DFT results

compound, symmetry, method, result
Al₃In₄N₇, I4̄m2, r2SCAN meta-GGA, formation energy -0.67 eV per atom
Cd4Sn5GeO16, P-1, r²SCAN+rVV10, calculated maximum gap around the Fermi energy 1.500 eV; calculated highest occupied to lowest unoccupied eigenvalue gap 1.500 eV